DFT results

According to r²SCAN, the (001) surface of AgCuHgSiSe4 (I-4) has a surface formation energy of 0.26 J/m2.
At the r²SCAN level, the (110) surface of Hg3BeTe4 (P-43m) shows a surface formation energy of 0.18 J/m2.
At the r²SCAN level, the (015) surface of Ni₂Pd (Immm, No. 71) shows a surface formation energy of 1.89 J/m2.
According to r²SCAN, the (011̄5) surface of Li₂ZrTeO₆ (R3, No. 146) (remark: may be polar) has a surface formation energy of 1.56 J/m2.
According to GGA-PBEsol, the (101) surface of Zr₃SnO₈ (P2, No. 3) has a surface formation energy of 1.89 J/m2.
According to r²SCAN, the (010) surface of Mn₂Fe₃Al₃ (Immm, No. 71) has a surface formation energy of 1.81 J/m2.
According to r²SCAN, the (101̄0) surface of Tb₂RhAl₃ (P6₃/mmc, No. 194) has a surface formation energy of 1.27 J/m2.
At the r²SCAN level, the (110) surface of cadmium polonide (CdPo) (F4̄3m, No. 216) shows a surface formation energy of 0.21 J/m2.
According to r²SCAN, the (011̄2) surface of keithconnite (Pd₂₀Te₇) has a surface formation energy of 0.84 J/m2.
According to r²SCAN+rVV10, the (100) surface of Ag₂CdZn₃Ga₂S₈ (P4̄, No. 81) has a surface formation energy of 0.68 J/m2.
At the r²SCAN+rVV10 level, the (110) surface of MgHgZn2Se4 (I-42m) shows a surface formation energy of 0.50 J/m2.
At the r²SCAN level, the (301) surface of Ta₄Ir₅ (I4/mmm, No. 139) shows a surface formation energy of 2.50 J/m2.
At the r²SCAN level, the (001) surface of Cu2HgSiTe3S (Cm) (remark: may be polar) shows a surface formation energy of 0.69 J/m2.
According to r²SCAN, the (114) surface of Pb₃Cu₆ZnFe₂S₁₂ (I4̄, No. 82) has a surface formation energy of 0.36 J/m2.
According to r²SCAN+rVV10, the (102) surface of KBaCu₂Te₄ (I4mm, No. 107) has a surface formation energy of 0.46 J/m2.
According to r²SCAN, the (010) surface of AgCdAlTe₃ (Cm, No. 8) has a surface formation energy of 0.26 J/m2.